{"formula": "Fe2Pt2MnNi2", "sg": "C2/m", "xc": "PBEsol", "⟨d_NN⟩ (Mn site, 12-fold coordination) [angstrom]": 2.600}
{"formula": "Fe2MnRh6Ti3", "sg": "C2/m, No. 12", "xc": "PBEsol", "remark": "not the ground state", "⟨d_NN⟩ (Mn site, 12-fold coordination) [angstrom]": 2.676}
{"formula": "MnIr2", "sg": "C2/m", "xc": "r2SCAN", "remark": "not the ground state; doubtful", "⟨d_NN⟩ (Mn site, 12-fold coordination) [angstrom]": 2.617}